Computed values

r²SCAN+rVV10//rev-vdW-DF2 run on elementary step SiFI3* → SiI3* + F* on the Si-terminated ZrSi2(021) surface, axes c < a < b (remark: not checked against measurements) finished: Δ_rE for separately adsorbed species = -1.23 eV
rev-vdW-DF2//r²SCAN+rVV10 run on amorphous SiO2 with a surface OH density of 4.1 nm⁻², reaction O-H* + O-Ti(OEt)3* → (O)2Ti(OEt)2* + EtOH (later ligand exchange; following O-H* + Ti(OEt)4 → O-Ti(OEt)3* + EtOH; the grafted Ti is bonded to one O of the surface), 1.45 nm² supercell (remark: not checked against measurements; may be largely strain; one patch of a glass that a learned potential made) finished: energy of reaction including desorption of the gaseous product = 1.12 eV, reaction energy excluding product desorption = 0.18 eV, energy of desorption of the volatile reaction product = 0.94 eV
RPBE//r²SCAN+rVV10 run on NH2/NH-terminated a-Si3N4 (4.3 NH2 nm⁻², 4.3 NH nm⁻²), etch step (*N)3Si(OH) + H2O(g) → (*N)2Si(OH)2 + *NH (H2O breaking the Si-N back bond), 1.16 nm² slab cell, reaction at the Si with starting bonds of 1.65 Å to O and 1.74, 1.75 and 1.77 Å to N, of which the 1.77 Å one is cleaved (remark: not checked against measurements; its edge-sharing tetrahedra may be unusually reactive; one patch of a glass that a learned potential made; one site of one small amorphous model; the surface is metastable, as it has a lower form) finished: product energy minus the sum of the isolated reactant energies = 1.14 eV
optB88-vdW//rev-vdW-DF2 run on splitting of surface-bound SiH2I2 into surface-bound SiHI2 and H on the Ni/Si-terminated (111) face of NiSi already carrying 2.6 PF3 adsorbates per square nanometer, surface cell area 1.16 nm² (remark: not checked against measurements; it may split as it lands; an adsorbed state may be short-lived) finished: Δ_rE for separately adsorbed species = -1.38 eV
rev-vdW-DF2 on r²SCAN+rVV10 geometries run on amorphous SrTiO3, reaction Ti-O + HF → Ti-F + H-O of one molecule with one Ti-O bond, at one 1.8 Å bond picked as typical, with the attacked Ti bonded to 4 O, and the leaving O to 1 Ti and 4 Sr at angles of 83°, 86°, 106° and 120° to the bond (remark: the same calculation in r2SCAN+rVV10 missed its lab check on reaction energies; a learned potential made the glass; other bonds change too; the search is unsure in glasses with a metal; the molecule falls apart with no barrier; the attacked bond doesn't fully break) finished: E(product) − E(empty glass) − E(free molecule) = -0.51 eV
rev-vdW-DF2 run on elementary step Pt(CH3)2(CO)* + * → Pt(CH3)2* + CO* on Pt(111) (remark: this method puts whole depositions too far uphill) finished: Δ_rE for separately adsorbed species = -0.24 eV
rev-vdW-DF2//r²SCAN+rVV10 run on amorphous InGaZnO4 with 6.9 OH/nm², reaction O-BCl2* + H2O → O-BCl(OH)* + HCl (co-reactant's ligand exchange; following O-H* + BCl3 → O-BCl2* + HCl; the grafted B is bonded to one O and one OH of the surface), 1.16 nm² surface cell (remark: not checked against measurements; one patch of a glass that a learned potential made; the starting surface has a lower form) finished: best-site reaction energy including product desorption, from separated reactants to separated products (best of the sites found) = -0.35 eV
optB88-vdW//rev-vdW-DF2 run on reaction MoO2(acac)2* + O* → MoO2(acac)* + CH3C(O)2CHC(CH3)O* on Mo(321), acac: acetylacetonate (remark: this method puts whole depositions too far uphill) finished: Δ_rE for separately adsorbed species = -0.55 eV
RPBE//rev-vdW-DF2 run on surface reaction SiN(C(CH3)(NCH3))(CH3)(ads) → Me-amd(ads) + Si(ads) on Co(0001), Me-amd: N,N'-dimethylacetamidinate (remark: not checked against measurements) finished: Δ_rE for separately adsorbed species = 0.60 eV
r²SCAN+rVV10//rev-vdW-DF2 run on the reaction Hf(NH)F3* → HfF3* + NH* on Hf/N-terminated HfN(100) (remark: this method puts whole depositions too far uphill) finished: Δ_rE for separately adsorbed species = 1.91 eV
HSE06-D3(BJ)//r²SCAN+rVV10 run on otherwise clean InAs(110), reaction Cl* + H* → HCl(g) (recombinative desorption) at two top atoms that face each other across a trough (In-Cl and As-H), 1.57 nm² cell (remark: not checked against measurements) finished: overall reaction energy, products separated = 1.06 eV, reaction energy, final state = products on the surface before desorption = 0.48 eV, desorption energy of the volatile product = 0.57 eV
r²SCAN+rVV10//rev-vdW-DF2 run on decomposition of chemisorbed or physisorbed CH2CN to surface-bound CHCN and H on Co/Si-terminated CoSi2(110) (remark: not checked against measurements) finished: Δ_rE for separately adsorbed species = -0.17 eV
r²SCAN on r²SCAN+rVV10 geometries run on amorphous GeO2, reaction Ge-O + HBr → Ge-Br + H-O of one molecule with one Ge-O bond, mean over 3 typical bonds (remark: the same calculation in r2SCAN+rVV10 missed its lab check on reaction energies; a learned potential made the glass; at some sites the attacked bond doesn't fully break) finished: E(product) − E(empty glass) − E(free molecule) = 0.63 eV
rev-vdW-DF2 run on reaction Rh(cyclo[CH2CHCHCHCHCH])(MeCp)* → Rh(MeCp)* + cyclo[CH2CHCHCHCHCH]* on Rh(100) (remark: this method puts whole depositions too far uphill; a bond is so stretched that an adsorbate may be little more than its pieces; a ligand is bound by another atom than usual; an adsorbate's ring lies on the surface, and has nearly left its metal) finished: Δ_rE for separately adsorbed species = -0.47 eV
rev-vdW-DF2//r²SCAN+rVV10 run on bare Al(111), reaction WF5* → WF4* + F* (further dissociation; following WF6 → WF5* + F*; the grafted W is bonded to four Al of the surface), 1.10 nm² cell (remark: not checked against measurements; the initial surface has a lower form; the starting surface has a lower form) finished: Δ_rE = -0.45 eV
rev-vdW-DF2 run on SiH3N(CH3)2* → N(CH3)2* + SiH3* on Si/Ti-terminated Ti5Si3(0001) (remark: not checked against measurements; the program warned about an electronic state) finished: Δ_rE for separately adsorbed species = -0.50 eV